DFT results

crystal, case, functional, remark, ΔEB(In 3d) with respect to the pristine-film In average [eV]
InGaZnO4 (amorphous), "In atom (with a share of the trapped electrons; neighbours O at 2.08, 2.19, 2.27 and 2.47 Å; nearest metal In at 2.82 Å; 1.87 Å from the defect) at an O vacancy (charge 0; the missing O was bonded to 3 In and 1 Ga; nearest metals In at 1.9 Å, In at 2.0 Å, In at 2.5 Å, Ga at 2.5 Å and Ga at 2.9 Å)", LAK ΔSCF on r2SCAN geometries, not checked against measurements; a learned potential made the glass, -0.48